DFT results

At the SOGGA level, a (100)-oriented Nb₂TiMoC₄ surface [No. 119] (11.0 Å thick) (remark: doubtful: it includes the strain energy of another functional's geometry) shows a specific surface energy of 1.74 J/m^2. At the r2SCAN+D4 level, gahnite (zinc aluminate) shows a calculated maximum gap around the Fermi energy of 4.829 eV and a calculated gap between the highest occupied and lowest unoccupied levels of 4.829 eV. At the PBEsol level, a (101̄0)-oriented Y₃As₂Bi surface [No. 164] (7.2 Å thick) shows a WF of 3.73 eV. According to r2SCAN, Fe(Nb) in niobium subcarbide (Nb₂C) [No. 164] (sublattice concentration 1/18) has a density of electronic states g(E) within roughly 0.4 eV on either side of the Fermi level of 0.467 states/eV per atom. At the HSE06 level, neutral Ge(Si) in MoGeSi [No. 129] (24-atom supercell) shows a density of electronic states g(E) within roughly 0.4 eV on either side of the Fermi level of 0.091 states/eV per atom. According to PBEsol, neutral Cu(Sn) (site 1 of 3) in Au₂Cu₃InSn₆ [No. 164] (36-atom host supercell, chemical potentials taken from the elemental phases) has a defect formation energy of 0.30 eV. At the PBEsol level, a (110)-oriented AgCuSn surface [No. 216] (10.7 Å thick) shows a specific surface energy of 0.97 J/m^2. According to r2SCAN, PdNi₄ [No. 139] (remark: without LO-TO splitting) has a highest optical phonon frequency at Γ of 281 cm⁻¹. At the PBEsol level, Sn(Al) in Rh₃CuAl₂ [No. 123] (sublattice concentration 1/8) shows a density of electronic states g(E) within roughly 0.4 eV on either side of the Fermi level of 0.533 states/eV per atom. At the HSE06 level, a (100)-oriented Pd₅Sn surface [No. 12] (12.4 Å thick) shows a density of electronic states g(E) within roughly 0.2 eV on either side of the Fermi level of 0.363 states/eV per atom. At the r2SCAN level, Ag substituting for Cu in TaIrCu4 [F-43m] (1 in 16) shows a ΔE_sub of 1.41 eV. According to r2SCAN, a (110)-oriented CrIr₅ surface [No. 123] (3.8 Å thick) (remark: doubtful: the cells may be in different spin or electronic states, so their differences needn't come from the stated change) has a specific surface energy of 3.21 J/m^2. At the r2SCAN level, a (110) thin film of NbPdZn₂ (about 8 Å thick, orientation given in the ordered crystal's axes, with titanium in place of the outermost niobium) shows a density of electronic states g(E) within roughly 0.2 eV on either side of the Fermi level of 0.538 states/eV per atom, a spin polarisation of the electronic states near the Fermi level of 8.52 % and a largest atomic spin magnetic moment of 1.130 Bohr magnetons. At the PET-MAD-S 1.6 (machine-learned potential) level, a (110)-oriented RbSnCl₂I surface [No. 11] (9.2 Å thick) shows a specific surface energy of 0.09 J/m^2. According to PBEsol, a (001) thin film of Mg₂ZnO₃ (roughly 13 Å in thickness, a {100} face of the cubic parent, outermost zinc substituted with cadmium) has a conduction band minimum below the vacuum level of 2.76 eV. According to PBEsol, a (100)-oriented VMoN surface [No. 129] (5.8 Å thick) has a WF of 3.99 eV. According to HSE06, a two-dimensional crystal of SnSSe has a calculated maximum gap around the Fermi energy of 1.638 eV and a calculated gap between the highest occupied and lowest unoccupied levels of 1.638 eV. At the SevenNet-l3i5 (machine-learned potential) level, CaAgSb [No. 62] shows a formation energy from the elements of -0.70 eV per atom. According to r2SCAN, a (101̄1)-oriented ilmenite-type zinc tin trioxide surface (13.1 Å thick) has a conduction band minimum below the vacuum level of 5.20 eV. According to mBEEF, the (001) surface plane of dilead trioxide (Pb₂O₃) [No. 62] (5.9 Å thick) has an IP of 5.64 eV. At the r2SCAN level, O(C) in Y₂MnAuC [No. 123] (sublattice concentration 1/6) shows a ΔE_sub of -4.56 eV. At the HSE06 level, neutral Inᵢ in BaInCrF₆ [No. 156] (54-atom supercell) shows a calculated maximum gap around the Fermi energy of 2.646 eV, a calculated gap between the highest occupied and lowest unoccupied levels of 2.646 eV, a net spin magnetisation per cell of 19 Bohr magnetons and a largest atomic spin magnetic moment of 3.601 Bohr magnetons. At the PBEsol level, neutral V(P) (site 1 of 6) in In₂GaAl₃P₆ [No. 156] (36-atom host supercell, chemical potentials taken from the elemental phases) (remark: doubtful) shows a defect formation energy of 2.27 eV. At the r2SCAN level, Cu₂InS₃ [No. 8] shows a unit-cell parameter a of 6.604 Å, a b of 11.55 Å, a unit cell dimension c of 3.825 Å, a density of 4.721 g/cm3, a ⟨dNN⟩ of 2.312 Å and a mean In–neighbor distance (4 nearest neighbors) of 2.483 Å. According to rev-vdW-DF2, BeTlSbCl6 [P3] has a formation energy from the elements of -1.20 eV per atom. According to r2SCAN, W3AlO8 [P-1] has a unit-cell parameter a of 4.910 Å, a b of 5.571 Å and a unit cell dimension c of 9.217 Å. At the PBEsol+DMFT level, MgV₂O₅ [No. 63] shows a maximum long-time d-shell magnetic moment in the paramagnetic phase of 1.014 Bohr magnetons and a largest equal-time local magnetic moment of any d shell of 1.593 Bohr magnetons. According to TASK, Nb substituting for Bi in SrBi2O6 [P-31m] (25% Nb) has a median of the energy distribution of optical transitions of 7.772 eV. According to r2SCAN+SOC, a (112̄0)-oriented Ru₂PtAg surface [No. 160] (8.1 Å thick) has a density of electronic states g(E) within roughly 0.2 eV on either side of the Fermi level of 1.015 states/eV per atom. According to r2SCAN, a (001)-oriented TiNb₄ surface [No. 12] (8.3 Å thick) has a WF of 3.55 eV. According to PBEsol, a (100)-oriented NaLaTiO₄ surface [No. 129] (7.5 Å thick) has a conduction band minimum below the vacuum level of 2.04 eV. According to LDA, the (110) surface of Ti4IrCu [P4/mmm] (6.4 Å film) has a WF of 3.74 eV.